{"formula": "AlN(10-10) fully covered with Al-NH2 and N-H groups (one NH2 per top Al, one H per top N)", "case": "surface N atom (bonded to 2 H and Al, and to Hf of the adsorbate; donating 2 H bonds to N; 0.1 Å above the adsorbate-free surface's top heavy atom) beside intact adsorbed Hf(NMe2)4, surface concentration Γ = 1.08 nm⁻²", "xc": "PBEsol ΔSCF on r2SCAN+rVV10 geometries", "remark": "its lab check passed, but had no case like this", "core-level N 1s binding energy (from the vacuum level of the adsorbate-free surface, calibrated to one measured line) [eV]": 401.87, "core-level N 1s binding-energy shift (relative to the substrate's own line) [eV]": 0.93}